Relaxed structures from a DFT study of the reaction MoF5* + H* → MoF4* + HF* on Si-terminated tetragonal MoSi2(112) precovered with 7.3 H per nm²

They can include metastable forms and reference structures, such as a clean host or a free molecule. Learned potentials proposed many of the starting structures, and made any amorphous part.

A slab (H9Mo24Si60), relaxed in rev-vdW-DF2 with the first 48 atoms held:
93
Lattice="12.8556 0 0 -3.222 9.6417 0 0 0 25" pbc="T T F"
Si 3.178 3.18 6
Si 9.606 3.18 6
Si -0.039 6.394 6
Si 6.389 6.394 6
Si 3.172 9.608 6
Si 9.6 9.608 6
Si 5.609 2.397 6.673
Si 12.036 2.397 6.673
Si 2.392 5.611 6.673
Si 8.82 5.611 6.673
Si -0.825 8.825 6.673
Si 5.603 8.825 6.673
Mo 1.581 1.583 7.321
Mo 8.009 1.583 7.321
Mo 4.793 4.797 7.321
Mo 11.22 4.797 7.321
Mo 1.576 8.011 7.321
Mo 8.004 8.011 7.321
Si 3.982 0.769 7.968
Si 10.41 0.769 7.968
Si 0.765 3.983 7.968
Si 7.193 3.983 7.968
Si 3.977 7.197 7.968
Si 10.404 7.197 7.968
Si 3.196 3.199 8.641
Si 9.624 3.199 8.641
Si -0.02 6.413 8.641
Si 6.407 6.413 8.641
Si 3.191 9.627 8.641
Si 9.619 9.627 8.641
Mo 5.597 2.385 9.289
Mo 12.024 2.385 9.289
Mo 2.38 5.599 9.289
Mo 8.808 5.599 9.289
Mo -0.836 8.813 9.289
Mo 5.591 8.813 9.289
Si 1.57 1.571 9.937
Si 7.997 1.571 9.937
Si 4.781 4.785 9.937
Si 11.209 4.785 9.937
Si 1.564 7.999 9.937
Si 7.992 7.999 9.937
Si 4 0.787 10.609
Si 10.428 0.787 10.609
Si 0.784 4.001 10.609
Si 7.212 4.001 10.609
Si 3.995 7.215 10.609
Si 10.423 7.215 10.609
Mo 3.182 3.188 11.296
Mo 9.612 3.196 11.288
Mo -0.038 6.399 11.301
Mo 6.409 6.396 11.295
Mo 3.162 9.618 11.282
Mo 9.627 9.623 11.285
Si 5.615 2.386 11.882
Si 12.03 2.404 11.864
Si 2.4 5.598 11.855
Si 8.797 5.633 11.901
Si -0.824 8.819 11.867
Si 5.633 8.802 11.868
Si 1.582 1.589 12.716
Si 7.98 1.592 12.7
Si 4.769 4.789 12.675
Si 11.221 4.789 12.711
Si 1.569 8.038 12.697
Si 8.025 8.028 12.658
Mo 4 0.793 13.225
Mo 10.457 0.799 13.164
Mo 0.783 4.014 13.241
Mo 7.231 4.018 13.214
Mo 4.037 7.24 13.18
Mo 10.435 7.23 13.202
Si 9.643 3.107 13.844
Si 9.606 9.603 13.844
Si 6.322 0.025 13.875
Si 3.144 3.224 13.872
Si 6.318 6.316 13.87
Si -0.086 6.45 13.878
Si 2.254 5.978 14.32
Si 5.4 9.2 14.318
H 7.368 7.375 14.377
Si -0.645 2.3 14.511
Si 5.424 2.709 14.507
Si 9.171 5.353 14.506
Si -0.873 8.973 14.508
H 3.623 0.703 14.936
H 7.033 3.655 14.921
H 0.387 3.881 14.948
H 9.924 7.009 14.876
H 12.107 2.233 16.008
H 5.398 2.555 15.999
H 9.05 5.333 16.005
H -0.949 8.859 16.003
